MACE-MPA-0 (machine-learned potential) predicts that HfTa2NbC4 in R3m has a Hill-averaged shear modulus G_H of 210.3 GPa, a polycrystalline Young's modulus (Hill) of 524.1 GPa, a C11 of 609.4 GPa, a C12 of 194.1 GPa, a C13 of 221.8 GPa and a C33 of 600.6 GPa.